Computed values

r2SCAN meta-GGA gives an O atom (bonded to 1 In and 3 Zn; 2.73 Å from the defect) at an O vacancy holding one H (charge +1; as H on metal; the missing O was bonded to 1 In, 1 Ga and 1 Zn; nearest metals Zn at 1.9 Å, In at 2.1 Å, Ga at 2.7 Å, Zn at 3.4 Å and Zn at 3.4 Å) in reduced-density amorphous InGaZnO4 (ρ = 5.53 g cm⁻³) (remark: not checked against measurements; a learned potential made the glass; includes a lasting rearrangement of the glass; without the cell's charged background, about 0.2 eV higher per unit of positive charge; with the core hole its sign may differ) an initial-state O 1s binding-energy shift (relative to its element's mean in the defect-free film) of 0.02 eV and an initial-state O 1s binding-energy shift (relative to the same atom without the defect) of 0.07 eV.